Calculated properties

RPBE predicts that Si grain boundary diffusion along the Σ9 (221)[1-10] symmetric tilt boundary in fcc Rh (remark: the same calculation in r2SCAN missed its lab check) has an energy of the substitutional Si above the most stable state of Si there of 0.00 eV, an energy of the pair of substitutional Si and a vacancy on Rh sites above the most stable state of Si there of 1.10 eV and an energy of the Si interstitial or interstitialcy above the most stable state of Si there of 0.01 eV.